Computed values

Calculations on trigonal Tl3FrCl8 (space group P-3m1) with r2SCAN+rVV10 yield a field gradient Vzz (Fr) of -21.0 ×10²¹ V/m² and a field gradient's asymmetry (Fr) of 0.00.
With r2SCAN+U, we obtain for tetragonal MgCuO2 (space group I41/amd) a field gradient Vzz (Cu) of -12.1 ×10²¹ V/m², a field gradient's asymmetry (Cu) of 0.11, a quadrupole coupling size (Cu) of 64.3 MHz, a highest NQR line (Cu) of 32.2 MHz, a field gradient Vzz (Mg) of 0.61 ×10²¹ V/m² and a field gradient's asymmetry (Mg) of 0.45.
With r2SCAN, we obtain for monoclinic Ga3AgY3 (space group C2/m) a field gradient Vzz (Ag) of 6.96 ×10²¹ V/m² and a field gradient's asymmetry (Ag) of 0.09.
Calculations on hexagonal In2Pt3Mg3 (space group P63/mcm) with r2SCAN yield a field gradient Vzz (Mg) of -1.81 ×10²¹ V/m², a field gradient's asymmetry (Mg) of 0.25, a quadrupole coupling size (Mg) of 8.72 MHz, a highest NQR line (Mg) of 2.59 MHz, a field gradient Vzz (In) of -0.89 ×10²¹ V/m² and a field gradient's asymmetry (In) of 0.00.